one layer of pseudomorphic Ni on Cu(111) was studied in PBEsol (remark: the added element's arrangement is assumed), where its E_vac − E_F equals 5.26 eV.